Simulation summary

| formula | space group | system | experimental value | functional | work function [eV] |
|---|---|---|---|---|---|
| orthorhombic CuRhZr | Pnma, No. 62 | (001) slab | - | r²SCAN | 4.3 |
| Nb2Ni3Si | P63/mmc | (11-20) surface | - | r²SCAN | 4.5 |
| Fe3Pd2 | I4/mmm | (103) surface | - | r²SCAN | 4.4 |
| rhombohedral GaMnV6 | R-3m, No. 166 | (01-12) slab | - | r²SCAN | 3.8 |
| Heusler SnMnCo2 | - | (331) slab | - | r²SCAN | 4.3 |
| hexagonal Ti5Si3C | P63/mcm, No. 193 | (10-11) slab | - | r²SCAN | 3.7 |
| L12 Pt3Zr | Pm-3m, No. 221 | (111) slab | - | r²SCAN | 5.0 |
| orthorhombic CrB | - | (111) slab | CrB (Cmcm): work function = 3.03 eV (298 K) | r²SCAN | 5.0 |
| rhombohedral MoB3 | R-3m, No. 166 | (11-23) slab | - | r²SCAN | 4.7 |
| tetragonal Ru3WSi2 | P4/mmm, No. 123 | (103) slab | - | r²SCAN | 5.0 |
| Zr3N2 | R-3c | (11-26) surface | - | GGA-PBEsol | 3.0 |
| rhombohedral AlCu2Ca | R-3m, No. 166 | (0001) slab | - | r²SCAN | 2.6 |
| hexagonal Sn3Zr5 | P63/mcm, No. 193 | (10-10) slab | - | DFT-LDA | 4.5 |
| tetragonal BiTl2Ca | P4/mmm, No. 123 | (111) slab | - | r2SCAN+rVV10 | 3.6 |
| cubic Pt2La2O7 | Fd-3m, No. 227 | (211) slab | - | r²SCAN | 4.7 |
| hexagonal AlPdMg | P63/mmc, No. 194 | (0001) slab | - | r²SCAN | 3.4 |